Simulation summary

Compound & Case & Theory & Remark & Density of atomic contacts across the interface between film-side Sc and electrode-side W [per nm²] & Minimum d(Sc–W) across the interface (film Sc, electrode W) [Å] & Average length of interfacial contacts between Sc atoms of the film and W atoms of the electrode [Å] \\
\hline
a shorted capacitor of wurtzite Al0.67Sc0.33N (0001) between Ti-ended TiN(111) electrodes & 8 cation planes thick, ordered alloy with zigzag chains of the rarer cation, rock-salt TiN strained to fit the film, abrupt single-domain model, with W in place of the metal of the electrode's first plane at its top interface, polarized away from the top interface, at the interface that the polarization points away from & r2SCAN+rVV10 & not checked against measurements; the electrode is strained by up to 5.6%; an electrode reconstructed & 14.5 & 2.72 & 3.20 \\